Within r2SCAN+rVV10 on rev-vdW-DF2 geometries, an ordered monolayer of the silanetriol C6H8O3Si (O-H* + R-Si(OH)3 → O-Si(OH)2R* + H2O, R = phenyl) on hydroxylated rutile SnO2(110), with 4.7 terminal OH and 4.7 bridging OH per nm² (3.11 molecules per nm², 2 per cell) (remark: this kind of calculation missed its lab check; sensitive to the slab's thickness; such changes were mostly too negative; the silanes aren't cross-linked; includes a rearrangement of the surface) is found to have a work function change upon coating (vacuum level shift, no band bending) of 0.38 eV.

An ordered monolayer of the phosphonic acid C6H6F9O3P (R-PO(OH)2 → RPO3H* + ½ H2, R = 1H,1H,2H,2H-perfluorohexyl) on bare Ir(111) (2.62 molecules per nm², 1 per cell) was studied in rev-vdW-DF2 (remark: this kind of calculation missed its lab check; such tilts were far too large), where its chain tilt with respect to the substrate normal equals 57 °.

The reaction H* + H* → H2(g) (recombinative desorption) at two bonded surface atoms (Ga-H and P-H) on otherwise clean GaP(110) (1.25 nm² cell) was studied in RPBE//r2SCAN+rVV10 (remark: r2SCAN+rVV10 missed its lab check on barriers; a higher saddle may lie on the way), where its Ea equals 1.62 eV.

The recoil ejection of H from the surface of Si(110) with H beyond one per top Si atom, the excess being 4.8 per nm² (kick along the outward normal to the H atom, which has 1 H-Si bond to the surface and is outermost, 1.25 nm² cell at 0 K, one trajectory after a recoil of 4.049 eV) was studied in r2SCAN molecular dynamics, where its normal translational energy En of H at time 2.03 fs equals 2.93 eV, its normal translational energy En of H at time 4.65 fs equals 1.41 eV, its normal translational energy En of H at time 8.5 fs equals 0.62 eV and its normal translational energy En of H at time 13.92 fs equals 0.31 eV.

A surface W atom (bonded to 10 W, and to S of the adsorbate; level with the adsorbate-free surface's top heavy atom; one of 2 alike) beside intact adsorbed BuSH on clean (110) surface of tungsten (coverage 0.88 per nm²) was studied in PBEsol ΔSCF on r2SCAN+rVV10 geometries (remark: its lab check passed, but had no case like this; at best metastable, as a reacted form is lower), where its W 4f7/2 core-level binding energy relative to EF (calibrated against one experimental peak) equals 31.18 eV and its W 4f7/2 BE shift from the substrate signal equals -0.21 eV.

Within HSE, N incorporated on the O sublattice complexed with Si incorporated on the Al sublattice in θ-alumina (charge +1, spin 1/2, on the Al site with 4 O at a mean 1.77 Å and the O site with 3 Al at a mean 1.79 Å, about C1 symmetry, nucleus: N with 1 Si at 1.72 Å and 2 Al at 1.86 to 1.97 Å, part of the defect and with the most spin) is found to have a ¹⁴N isotropic hyperfine coupling constant of 26.9 MHz, an axial part b of the ¹⁴N hyperfine interaction (A∥ = a_iso + 2b) of 39.9 MHz, an e²Qq/h (¹⁴N) of 4.99 MHz, an asymmetry parameter η of 0.29, a local spin population from Voronoi analysis of 0.830 electrons and a s-orbital spin population in the atom's PAW sphere of 0.020 electrons.

Within r2SCAN ΔSCF on r2SCAN+rVV10 geometries, a C atom (bonded to H, 2 C and Hf, and to Hf of the surface) of intact adsorbed HfCp(NMe2)3 on OH-terminated m-HfO2(001) (7.6 bridging OH nm⁻²) (coverage 0.95 per nm²) (remark: its lab check passed, but had no case like this; partly dissociated, with a bond stretched by over 18%; at best metastable, as a reacted form is lower) is found to have an EB(C 1s) (adsorbate-free surface E_vac = 0, calibrated to one experimental line) of 288.67 eV.

An N atom (bonded to 4 Ga at 1.94 to 1.96 Å; 3.2 Å from the defect's centre; 6.1 Å into the GaN from the interface at the N face (000-1) of GaN) at an N vacancy (charge 0; spin moment 1 μB; 6.2 Å into the GaN from the interface at the N face (000-1) of GaN) in a stack of fully strained Al0.25Ga0.75N on (0001) GaN was studied in r2SCAN ΔSCF on HSE06 geometries (remark: atoms' shifts narrowly missed their lab check; one small model of the interface; the alloy is an ordered stand-in; the mean of any spin-split line), where its N 1s core-level shift (CLS) referenced to the same atom in the defect-free cell equals -0.14 eV.